First-principles data

1. AlGaPAs [P-4m2], 4 + 4 superlattice: DFT-PBEsol mass per unit volume 3.912 g/cm3, average distance from each atom to its closest neighbor 2.394 angstrom, lattice constant a 3.935 angstrom, length of lattice vector c 22.21 angstrom, mean interatomic distance between aluminum and its 4 nearest neighbouring atoms 2.412 angstrom, mean interatomic distance between gallium and its 4 nearest neighbouring atoms 2.405 angstrom
2. CGe2Si2Sn [Imm2, No. 44]: DFT-PBEsol lattice constant a 3.602 angstrom, lattice parameter b 3.842 angstrom, length of lattice vector c 16.48 angstrom, mass per unit volume 4.837 g/cm3, average distance from each atom to its closest neighbor 2.224 angstrom, mean interatomic distance between tin and its 2 nearest neighbouring atoms 2.262 angstrom
3. HfO4V [P-421m, No. 113], 2/2 SL: LAK magnetization M 0.2 μB per atom
4. GaInSe2, freestanding sheet, bilayer, 180° twist, Se above a hollow site: r2SCAN+rVV10 (remark: doubtful) conduction band minimum below the vacuum level 4.7 eV
5. H7Hf4O [P-43m, No. 215]: AM05 density of states within about 0.4 eV of the Fermi energy 0.287 states/eV per atom
6. strontium titanate (SrTiO3) [P4mm, No. 99]: DFT-PBEsol (remark: doubtful) reciprocal of the direction-averaged inverse hole effective mass 1.195 m_0
7. cubic barium chloride [Fm-3m, No. 225]: DFT (LDA) Hill shear modulus 13.56 GPa, E_VRH 36.58 GPa, single-crystal elastic constant C11 63.21 GPa, single-crystal elastic constant C12 29.08 GPa, single-crystal elastic constant C44 11.61 GPa, Poisson's ratio (Hill) 0.349
8. As2BrCa2IMg2 [Pmm2, No. 25], 1/1 SL: PET-OMat-S (machine-learned potential) Hill shear modulus 5.99 GPa, E_VRH 16.55 GPa